formula & symmetry & system & theory & substitution energy E$_{sub}$ [eV] \\
\hline
karrooite (MgTi$_{2}$O$_{5}$) & Cmcm, #63 & indium substitutional on magnesium (InMg), 1 in 6 & MACE-MPA-0 (machine-learned potential) & 3.27 \\